DFT results

According to r²SCAN, LiScF4 (space group I41/a) has an electrons per atom (filled shells, Sc 3d) of 1.0, a band centre from the valence band top (filled shells, Sc 3d) of -2.29 eV, an electrons per atom (filled shells, F 2p) of 5.6 and a band centre from the valence band top (filled shells, F 2p) of -1.49 eV.

According to r²SCAN, K2 O12 P4 Zn1 (space group Cc, monoclinic) has an electrons per atom (filled shells, O 2p) of 5.1 and a band centre from the valence band top (filled shells, O 2p) of -2.78 eV.

At the r²SCAN level, NaAlSeS (space group Cc) shows an electrons per atom (filled shells, Al 3p) of 1.6, an electrons per atom (filled shells, Se 4p) of 4.9, a band centre from the valence band top (filled shells, Se 4p) of -1.29 eV, an electrons per atom (filled shells, S 3p) of 4.9 and a band centre from the valence band top (filled shells, S 3p) of -1.80 eV.

At the r2SCAN+rVV10 level, LiTlThS3 (space group Cmcm) shows an electrons per atom (filled shells, S 3p) of 4.7 and a band centre from the valence band top (filled shells, S 3p) of -1.67 eV.

At the r2SCAN+U level, Ca2Mn2O5 (space group Ima2) shows an electrons per atom (filled shells, Mn 3d) of 5.0, a band centre from the Fermi level (filled shells, Mn 3d) of -4.18 eV, an electrons per atom (filled shells, O 2p) of 5.2 and a band centre from the Fermi level (filled shells, O 2p) of -3.79 eV.

According to r2SCAN+rVV10, As1 I2 Th2 (space group P$\bar{3}$m1, trigonal) has an electrons per atom (filled shells, Th 6d) of 2.8, an electrons per atom (filled shells, Th 5f) of 0.5, a band centre from the Fermi level (filled shells, Th 5f) of -2.15 eV, an electrons per atom (filled shells, As 4s) of 1.3, a band centre from the Fermi level (filled shells, As 4s) of -11.31 eV and an electrons per atom (filled shells, As 4p) of 3.4.

At the r²SCAN level, Pt4 Y2 Zn3 (space group Cmce, orthorhombic) shows an electrons per atom (filled shells, Y 4d) of 2.1, a band centre from the Fermi level (filled shells, Y 4d) of -3.14 eV, an electrons per atom (filled shells, Pt 5d) of 9.2, a band centre from the Fermi level (filled shells, Pt 5d) of -3.43 eV, an electrons per atom (filled shells, Zn 3d) of 10 and a band centre from the Fermi level (filled shells, Zn 3d) of -7.41 eV.

According to r2SCAN+rVV10, praseodymium oxyiodide (space group P4/nmm, tetragonal) has an electrons per atom (filled shells, Pr 5d) of 1.4, a band centre from the valence band top (filled shells, Pr 5d) of -2.55 eV, an electrons per atom (filled shells, O 2p) of 4.8, a band centre from the valence band top (filled shells, O 2p) of -2.21 eV, an electrons per atom (filled shells, I 5p) of 5.4 and a band centre from the valence band top (filled shells, I 5p) of -1.23 eV.

At the r²SCAN level, As1 Pd6 Zn1 (space group P4/mmm, tetragonal) shows an electrons per atom (filled shells, Pd 4d) of 9.3, a band centre from the Fermi level (filled shells, Pd 4d) of -2.69 eV, an electrons per atom (filled shells, Zn 3d) of 10, a band centre from the Fermi level (filled shells, Zn 3d) of -6.91 eV, an electrons per atom (filled shells, As 4s) of 1.8 and a band centre from the Fermi level (filled shells, As 4s) of -11.10 eV.

According to r²SCAN, ordered ZnGa$_{0.5}$Al$_{0.5}$ (space group P4/mmm, tetragonal) has an electrons per atom (filled shells, Zn 3d) of 9.9, a band centre from the Fermi level (filled shells, Zn 3d) of -7.96 eV, an electrons per atom (filled shells, Ga 4s) of 1.3, a band centre from the Fermi level (filled shells, Ga 4s) of -6.52 eV, an electrons per atom (filled shells, Ga 4p) of 2.8 and a band centre from the Fermi level (filled shells, Ga 4p) of -4.30 eV.

According to r2SCAN+U+rVV10, VF$_3$·2H$_2$O (space group P2$_1$/c, monoclinic) has an electrons per atom (filled shells, F 2p) of 5.6 and a band centre from the valence band top (filled shells, F 2p) of -4.78 eV.

According to r²SCAN, La2Pd4Ge3P (space group P-4m2) has an electrons per atom (filled shells, Ge 4s) of 1.4, a band centre from the Fermi level (filled shells, Ge 4s) of -8.81 eV, an electrons per atom (filled shells, Ge 4p) of 2.8, a band centre from the Fermi level (filled shells, Ge 4p) of -3.06 eV, an electrons per atom (filled shells, P 3p) of 3.5 and a band centre from the Fermi level (filled shells, P 3p) of -3.96 eV.